At the PET-OMat-S (machine-learned potential) level, 6H-SiC (ε_biax = +0.8% in the (0001) plane) shows an E_strained − E_unstrained of 2.357 meV/atom and a ⟨σ_∥⟩ (tension positive) of 4.421 GPa.